Simulation summary

| compound | method | remark | reaction energy (each species adsorbed separately) [eV] |
|---|---|---|---|
| reaction NbHCp2* → NbH(Cp)* + (Cp)* on Si-terminated NbSi2(10-12) | RPBE//rev-vdW-DF2 | this method puts whole depositions too far uphill | -1.09 |